First-principles data

With DFT-HSE06, we obtain for a Zr atom (bonded to 6 O at 2.05 to 2.26 Å and 1 Si at 2.83 Å; 4.0 Å from the defect's centre; 1.4 Å into the orthorhombic Hf0.5Zr0.5O2 from the interface) at an O vacancy with added H (charge -1; 0.3 Å into the amorphous SiO2 from the interface) in a stack of o-Hf0.5Zr0.5O2(100) on a-SiO2 (remark: one small model of the interface; the alloy is an ordered stand-in; atoms move off their sites) a ground-state intrinsic atomic orbital charge q_IAO of Zr of 1.52 e.